[GGA-PBEsol] tetragonal Ca2Sr2P2Se (No. 139), under 1 GPa: average volume per atom = 29.6 Å³ per atom